Computed values

r2SCAN+rVV10 run on Hf₂Si₂N₂O₅ glass (remark: a learned potential made the glass) finished: density = 6.23 g/cm3
r2SCAN+rVV10 run on Hf₂₇.₁Sc₁₁.₃Al₂O₂₉.₇N₂₉.₇ glass (remark: a learned potential made the glass) finished: harmonic cV at 500 K = 0.353 kJ/(kg K), harmonic cV at 600 K = 0.365 kJ/(kg K)